Calculated properties

We ran r²SCAN on Ni2IrZn8 (C2/m) and found that its density of states at the Fermi level is 0.27 per eV per atom. We ran r²SCAN on Sn2Ti6C (#164) and found that its density of states at the Fermi level is 0.57 per eV per atom.